Computed values

compound & space group & system & functional & remark & result & observed \\
\hline
Fe$_2$CaB$_2$ & I4/mmm, #139 & at 2 GPa & MS0 & - & mean atomic volume 13 Å^3/atom & - \\
CO$_2$ & P4$_2$/mnm, #136 & at 0.5 GPa & r²SCAN+D3(BJ) & - & calculated minimum direct band gap 7.814 eV & - \\
Mn$_2$CSb & P6$_3$/mmc, #194 & - & HSE06 & - & density of electronic states g(E) within roughly 0.2 eV on either side of the Fermi level 0.377 states/eV per atom; electron spin polarization in an energy window around E$_F$ 27.00 %; maximum site-projected spin moment 3.974 μB & - \\
PtHf$_3$S$_7$Se & P3m1, #156 & - & rev-vdW-DF2 & - & bulk modulus 41 GPa & - \\
Ge$_6$Se$_5$Te & C2/m, #12 & -1% biaxial strain in the (010) plane & r2SCAN & - & mean atomic volume 23 Å^3/atom & - \\
V$_2$TaSi$_6$ & C222, #21 & - & PBEsol & - & density of electronic states g(E) within roughly 0.2 eV on either side of the Fermi level 0.492 states/eV per atom & - \\
In8P2As4BiSb & I-42m & - & PET-OMat-S (machine-learned potential) & - & Hill-averaged shear modulus G$_H$ 22.15 GPa; modulus of elasticity (Hill average) 57.07 GPa; c$_{11}$ 65.28 GPa; c$_{12}$ 34.65 GPa; c$_{13}$ 35.42 GPa; c$_{33}$ 63.00 GPa & - \\
C5H8BrIN2OSe & P-1 & - & rVV10 & - & lowest ω$_{opt}$(Γ) (< 0 if imaginary) 33.71 cm^-1 & - \\
Sn$_2$Au$_3$Co$_3$ & P-4m2, #115 & - & MACE-MPA-0 (machine-learned potential) & - & mean atomic volume 16 Å^3/atom & - \\
Sn$_2$Ti$_5$HfO & Cm, #8 & - & SevenNet-0 (machine-learned potential) & - & lowest ω$_{opt}$(Γ) (< 0 if imaginary) 52.19 cm^-1 & - \\
TiZnH$_6$ & Fm-3m, #225 & - & vdW-DF & doubtful: the cell is unstable against strain in DFT & bulk modulus 42 GPa & - \\
GaSc$_2$Sb & Cmcm, #63 & - & PBEsol & - & mean atomic volume 22 Å^3/atom & - \\
CsSbTe$_2$ & R3m, #160 & +2.4% shear strain between [0001] and [11-20] & TASK & - & electron effective mass m* 0.20 m_0 & - \\
Co$_8$WTiTa$_2$ & P-4m2, #115 & at 6 GPa & r2SCAN & - & magnetic moment per atom 1.0 μ_B/atom & - \\
B1 RbF & - & -1% uniaxial strain along [110] & WC & - & calculated VBM–CBM gap 5.7 eV & unstrained RbF (cubic NaCl, Fm-3m): band gap 10.0 eV \\
bunsenite (NiO) & - & -0.8% biaxial strain in the (001) plane & PBEsol & not the ground state & density of electronic states g(E) within roughly 0.2 eV on either side of the Fermi level 0.890 states/eV per atom; ⟨v$_F$⟩ 3.691 10⁵ m/s; electron spin polarization in an energy window around E$_F$ -21.01 %; maximum site-projected spin moment 0.879 μB & unstrained NiO (rock salt, Fm-3m): ordered moment 2 μB (for Ni) \\
RhTiP & Pnma, #62 & - & r2SCAN & - & mean atomic volume 14 Å^3/atom & - \\
InAl$_2$Fe$_3$Co$_6$ & Immm, #71 & -0.75% uniaxial strain along [100] & HSE06 & - & calculated VBM–CBM gap 0.0 eV & - \\
W$_3$S$_2$ & I4/mmm, #139 & on the lattice of Nb3S2 & r²SCAN+rVV10 & - & density of electronic states g(E) within roughly 0.2 eV on either side of the Fermi level 0.790 states/eV per atom & - \\
InZr$_6$Hf & Amm2, #38 & - & N12 & - & density of electronic states g(E) within roughly 0.4 eV on either side of the Fermi level 1.258 states/eV per atom & - \\
ordered ZnS$_{0.75}$Te$_{0.25}$ & R3m, #160 & - & r2SCAN & - & mean atomic volume 22 Å^3/atom & - \\
NiCo$_2$Fe$_9$Mn$_3$ & Cm, #8 & - & PBEsol+DMFT & - & largest local d moment surviving at long times in the paramagnet 0.810 μB; largest instantaneous d-shell magnetic moment 2.151 μB; mass enhancement m*/m 1.889 & - \\
NiCo$_2$Ge & P4/mmm, #123 & - & HSE06 & doubtful & lowest ω$_{opt}$(Γ) (< 0 if imaginary) 162.6 cm^-1 & - \\
HfCo4Zn2Ge & P4/mmm & - & vdW-DF2 & - & formation enthalpy -0.1 eV atom⁻¹ & - \\